AlIn4N4As (space group R3m), uniaxial strain ε = +2.4% along [0001]
functional: PBEsol
uniaxial normal stress (compression negative): 2.252 GPa